Simulation summary

alpha-Al2O3 (space group R-3c), interstitial Mo, charge +2, spin 1, about S6 symmetry, nucleus: Al with 6 O at 1.82 to 2.00 Å, 3.71 Å from the atom with the most spin, mean of 6 alike
functional: hybrid DFT (HSE06)
remark: the isotropic part lacks core polarization
smallest-magnitude principal value of the ²⁷Al hyperfine tensor: 2.85 MHz
²⁷Al principal hyperfine constant A_ii (middle in magnitude): 2.88 MHz
²⁷Al principal hyperfine constant A_ii (largest in magnitude): 4.58 MHz